Simulation summary

O_i near the SiO₂/Si₀.₇₅Ge₀.₂₅(001) interface, Si₀.₇₅Ge₀.₂₅ strained to Si (in Si₀.₇₅Ge₀.₂₅, 0.8 Å from interface 2, bonds to 2 Si in charge state 0, to 2 Si in charge state -2) was studied in DFT-r2SCAN (remark: one site in one model; a metastable level in HSE06; its rebonding leaves an atom further out short of a bond; the same calculation in HSE06 missed its lab check), where its ε(-1/-2) − E_VBM, Si₀.₇₅Ge₀.₂₅ equals 0.07 eV.